DFT results

| Crystal | Space group | Theory | Result |
|---|---|---|---|
| In3AlN4 | Cm | hybrid DFT (HSE06) | calculated minimum vertical gap between the valence and conduction bands 1.47 eV; crystal density 6.31 g/cc; signed distance to the hull of all other phases (positive above) 126 meV atom⁻¹ |
| Ra4Hf3O10 | I4/mmm | hybrid DFT (HSE06) | calculated minimum vertical gap between the valence and conduction bands 5.25 eV |
| ordered Cs0.5Na0.5B5O9H2 | #7 | hybrid DFT (HSE06) | calculated minimum vertical gap between the valence and conduction bands 7.69 eV |
| La3PN5 | P3m1 | hybrid DFT (HSE06) | calculated minimum vertical gap between the valence and conduction bands 2.20 eV; calculated band gap in the presence of spin-orbit coupling 1.86 eV |